First-principles data

LAK on r2SCAN geometries gives an H atom (neighbours In at 1.79 Å (which has 5 O); nearest O at 2.63 and 2.66 Å) at an O vacancy holding one H (charge -1; as H on metal; the missing O was bonded to 1 In, 1 Ga and 1 Zn; nearest metals In at 1.8 Å, Zn at 1.9 Å, Ga at 2.1 Å, In at 2.7 Å and In at 3.5 Å) in amorphous InGaZnO4 (remark: such values missed their lab check, which had only other elements; a learned potential made the glass; it may ionize in a larger cell; metals trap two of the electrons, and in HSE06 such forms are almost never as stable as charge +1) a quadrupole coupling C_Q of ²H of 0.061 MHz and a field-gradient asymmetry η of 0.08.